First-principles data

At the DFT-r2SCAN level, rosiaite-type CaSb2O6 (temperature: 300, carriers: electrons, doping: 19) shows an electron mobility μ_e at 300 K along the second-highest-mobility axis (AMSET) of 76 cm2/V·s, a Fröhlich scattering fraction for electrons in the impurity-free crystal at 300 K of 96 %, an intrinsic electron–polar-phonon scattering rate at 300 K of 57.7 per ps, a μ_n from AMSET at 300 K and 10¹⁹ electrons/cm³ of 64 cm2/V·s, an electron conductivity σ_n at 300 K (10¹⁹ electrons/cm³, AMSET) of 102 S/cm and a peak n-type thermoelectric power factor S²σ at 300 K along the most favorable axis, from AMSET of 3.6 μW/(cm K²).
At the DFT-r2SCAN level, alpha-GaAgO2 (temperature: 300, carriers: electrons, doping: 19) shows an electron mobility μ_e at 300 K along the second-highest-mobility axis (AMSET) of 159 cm2/V·s, a Fröhlich scattering fraction for electrons in the impurity-free crystal at 300 K of 87 %, an intrinsic electron–polar-phonon scattering rate at 300 K of 21.0 per ps, a μ_n from AMSET at 300 K and 10¹⁹ electrons/cm³ of 111 cm2/V·s, an electron conductivity σ_n at 300 K (10¹⁹ electrons/cm³, AMSET) of 178 S/cm and a peak n-type thermoelectric power factor S²σ at 300 K along the most favorable axis, from AMSET of 7.3 μW/(cm K²).